Simulation summary

We ran MACE-MPA-0 (machine-learned potential) on MoSiC2 (P63mc) (+2% biaxial strain parallel to (0001), zero out-of-plane strain) and found that its lowest optical phonon at the zone centre (negative if imaginary) is 87.72 cm⁻¹.

When ZnMgSiO4 (I212121) is calculated with rigid-ion Morse (force field), the lowest optical phonon at the zone centre (negative if imaginary) is 100.5 cm⁻¹.

When wurtzite aluminum nitride (P63mc) is calculated with PBE, the lowest optical phonon at the zone centre (negative if imaginary) is 237.2 cm⁻¹.

When Ga8Se7S (Pm) is calculated with PET-OMAD-S+D3(BJ) (machine-learned potential), the lowest optical phonon at the zone centre (negative if imaginary) is 25.27 cm⁻¹.

When NiCo3Ge2 (Pm) is calculated with MACE-MPA-0 (machine-learned potential), the lowest optical phonon at the zone centre (negative if imaginary) is 96.45 cm⁻¹.

When SnGe11 (P3m1) is calculated with PBEsol, the lowest optical phonon at the zone centre (negative if imaginary) is 34.00 cm⁻¹.

We ran PBE on Al2InPAs2 (Imm2) (biaxially strained by -1.2% in the (010) plane) and found that its lowest optical phonon at the zone centre (negative if imaginary) is 75.53 cm⁻¹, its mean electronic relative permittivity is 10.11 and its long-wavelength refractive index (mean over directions) is 3.180.

We ran rigid-ion Morse (force field) on CaSrSn2O6 (Amm2) and found that its lowest optical phonon at the zone centre (negative if imaginary) is -29.96 cm⁻¹.

We ran RPBE on a sheet of germanium selenide (GeSe) (biaxially strained in plane by +1.5%) (remark: doubtful: it relaxed to a cell whose proportions differ from the given one's by over 8%) and found that its lowest optical phonon at the zone centre (negative if imaginary) is 55.49 cm⁻¹.

When Zr5Al2C3 (R-3m) is calculated with SevenNet-l3i5 (machine-learned potential), the lowest optical phonon at the zone centre (negative if imaginary) is 53.40 cm⁻¹.

When nickel monosilicide (NiSi) (Pmmn) (-0.75% [100] uniaxial strain) is calculated with PBEsol, the lowest optical phonon at the zone centre (negative if imaginary) is 177.1 cm⁻¹.

When ZrPtSi (Pnma) (-1.5% biaxial strain in the (001) plane) is calculated with PBEsol, the lowest optical phonon at the zone centre (negative if imaginary) is 80.44 cm⁻¹.

We ran SevenNet-l3i5 (machine-learned potential) on Li8GeO6 (R-3) and found that its lowest optical phonon at the zone centre (negative if imaginary) is 191.3 cm⁻¹.

We ran PBE on a sheet of ZrHfSe4 (uniaxial strain εxx = +3%, x ∥ shortest lattice vector) and found that its lowest optical phonon at the zone centre (negative if imaginary) is 49.39 cm⁻¹.

When FeSi-type ruthenium monosilicide (at 1.5 GPa) is calculated with PBE, the lowest optical phonon at the zone centre (negative if imaginary) is 159.3 cm⁻¹.

We ran PBE on CaF2-type cobalt disilicide (at 3 GPa) and found that its lowest optical phonon at the zone centre (negative if imaginary) is 339.4 cm⁻¹.

We ran PBE on SnPbSSe (R3m) and found that its lowest optical phonon at the zone centre (negative if imaginary) is 28.81 cm⁻¹.

We ran PET-OMAD-S (machine-learned potential) on In3Pb (Cmmm) (on the lattice of In3Ga) (remark: doubtful: it relaxed to a cell whose proportions differ from the given one's by over 8%) and found that its lowest optical phonon at the zone centre (negative if imaginary) is 48.92 cm⁻¹.

We ran r²SCAN on AlMo (Cmmm) and found that its lowest optical phonon at the zone centre (negative if imaginary) is 93.06 cm⁻¹.

We ran PBE on AlGaPSb (I212121) and found that its lowest optical phonon at the zone centre (negative if imaginary) is 78.20 cm⁻¹.

We ran PBEsol on Ge3Si (P-6m2) and found that its lowest optical phonon at the zone centre (negative if imaginary) is 50.11 cm⁻¹.

When ZnTiO3 (Pm-3m) (at 8 GPa) is calculated with rigid-ion Morse (force field), the lowest optical phonon at the zone centre (negative if imaginary) is -135.8 cm⁻¹.

When Zn2SnGeN4 (Pc) is calculated with r2SCAN+D3(BJ), the lowest optical phonon at the zone centre (negative if imaginary) is 107.6 cm⁻¹.

When PdSr2O3 (Immm) (biaxially strained by +0.75% in the (100) plane) is calculated with PBE, the lowest optical phonon at the zone centre (negative if imaginary) is -129.9 cm⁻¹.

When sodium peroxide (NaO) (P-62m) (biaxially strained by -2.4% in the (11-20) plane) is calculated with PBE, the lowest optical phonon at the zone centre (negative if imaginary) is 151.4 cm⁻¹, the mean electronic relative permittivity is 2.479 and the long-wavelength refractive index (mean over directions) is 1.575.

When Fe4P (P-43m) is calculated with PET-OMat-S (machine-learned potential), the lowest optical phonon at the zone centre (negative if imaginary) is -70.37 cm⁻¹.

We ran PET-OMat-S (machine-learned potential) on a sheet of In2SeS (biaxially strained in plane by +1.2%) and found that its lowest optical phonon at the zone centre (negative if imaginary) is 38.75 cm⁻¹.

We ran PBE on CdHgS2 (P3m1) (-3.6% biaxial strain in the (10-10) plane, other dimensions held) and found that its lowest optical phonon at the zone centre (negative if imaginary) is 25.99 cm⁻¹.

We ran PBE on InAg2Mg (Fm-3m) (with the lattice vectors of MgAg2Cd) and found that its lowest optical phonon at the zone centre (negative if imaginary) is 85.51 cm⁻¹.

We ran rev-vdW-DF2 on 2H-MoTe2 (P63/mmc) (+1.5% biaxial strain in the (0001) plane) and found that its lowest optical phonon at the zone centre (negative if imaginary) is 25.64 cm⁻¹.

When SnGeSi4 (P3m1) is calculated with r²SCAN, the lowest optical phonon at the zone centre (negative if imaginary) is 64.14 cm⁻¹.

When ZnMg (Fd-3m) is calculated with PBEsol, the lowest optical phonon at the zone centre (negative if imaginary) is 103.0 cm⁻¹.